We ran SevenNet-l3i5 (machine-learned potential) on MgZnO2 in C2/m and found that its ΔHf is -2.00 eV atom⁻¹.

When Ni3Cu4 in I4/mmm is calculated with LDA (remark: doubtful: it includes the strain energy of another functional's geometry), the ΔHf is 0.02 eV atom⁻¹.

When RuCo₃NiSi₁₀ in Imm2, no. 44 is calculated with MACE-MPA-0 (machine-learned potential), the ΔHf is -0.43 eV atom⁻¹.

Experimentally, Mg2Pb (Fm-3m) has a formation enthalpy of -53 kJ/mol, or -0.183 eV/atom. We ran PET-OMat-S (machine-learned potential) on antifluorite magnesium plumbide and found that its ΔHf is -0.04 eV atom⁻¹.